Computed values

When MgHg2STe2 [P3m1, No. 156] is calculated with rMGGAC, the electron effective mass m* is 0.12 m₀.
We ran r²SCAN on Cs2LiIrCl6 [Fm-3m, No. 225] and found that its electron effective mass m* is 0.83 m₀.